DFT results

PBE gives ordered Ba0.5Sr0.5Zr0.5Ti0.5O3 in Pmmm (remark: doubtful: it includes the strain energy of another functional's geometry) an energy of mixing ΔE_mix (reference states: Ba2ZrTiO6 and Sr2ZrTiO6, both in space group P4/mmm) of 2.507 meV per atom.